DFT results

[r2SCAN meta-GGA] orthorhombic Co₃Ni₂Rh [No. 70]: resistivity times mean free path along worst axis = 9.60 ×10⁻¹⁶ Ω m², spin polarisation of current = 60 %
[r2SCAN meta-GGA] monoclinic AgBa₃Ga [No. 12]: resistivity times mean free path along worst axis = 87.0 ×10⁻¹⁶ Ω m², spin polarisation of current = 6 %
[r2SCAN meta-GGA] CaYAl [P63/mmc]: resistivity times mean free path along worst axis = 93.1 ×10⁻¹⁶ Ω m²
[r2SCAN meta-GGA] V4ZnGaN2 [P-6m2]: resistivity times mean free path along worst axis = 80.4 ×10⁻¹⁶ Ω m²
[r2SCAN meta-GGA] ZrPdGa2 [P4/mmm]: resistivity times mean free path along worst axis = 12.2 ×10⁻¹⁶ Ω m²
[r2SCAN meta-GGA] monoclinic CS₅Sc₆ [No. 12]: resistivity times mean free path along worst axis = 17.9 ×10⁻¹⁶ Ω m²
[r2SCAN meta-GGA] tetragonal Fe₃HfTi₂ [No. 123]: resistivity times mean free path along worst axis = 41.4 ×10⁻¹⁶ Ω m²
[r2SCAN meta-GGA] tetragonal GaGeNi₆ [No. 123]: resistivity times mean free path along worst axis = 17.4 ×10⁻¹⁶ Ω m², spin polarisation of current = 0.0 %
[r2SCAN meta-GGA] hexagonal C₂GaSbV₄ [No. 187]: resistivity times mean free path along worst axis = 38.4 ×10⁻¹⁶ Ω m², spin polarisation of current = -17 %
[r2SCAN meta-GGA] tetragonal Ta₄W [No. 87]: resistivity times mean free path along worst axis = 7.81 ×10⁻¹⁶ Ω m²
[r2SCAN meta-GGA] monoclinic Ag₃Zn₇ [No. 12]: resistivity times mean free path along worst axis = 10.1 ×10⁻¹⁶ Ω m²
[r2SCAN meta-GGA] ZrTiSb [I4/mmm]: resistivity times mean free path along worst axis = 60.5 ×10⁻¹⁶ Ω m²